Formula	Space group	Case	Method	Remark	Surface energy [J/m2]
wurtzite MgTe(112̄0)	-	film 6.8 angstroms in thickness	r2SCAN	doubtful: it includes the strain energy of another functional's geometry	0.38
HfSiO4	F-43m	(110) surface, 8.7 Å film	vdW-DF-cx	doubtful: it includes the strain energy of another functional's geometry	1.65